When Cd5SnSeTe5 (#6) is calculated with DFT-r2SCAN, the volume is 32.3 Å3/atom.

We ran DFT-r2SCAN on LaPtGaO6 (P312) and found that its volume is 13.4 Å3/atom.

When Ga2ZrFe2 (#139) is calculated with DFT-PBEsol, the volume is 14.9 Å3/atom.

We ran PET-OMat-S (machine-learned potential) on TaZr5SiC3 (#156) and found that its volume is 16.7 Å3/atom.